Computed values

RPBE run on F diffusion along the Σ7 (21-30)[0001] symmetric tilt grain boundary in hcp Ru (remark: the same calculation in r2SCAN missed its lab check) finished: segregation energy from its most stable site in bulk Ru (negative if bound) = -2.00 eV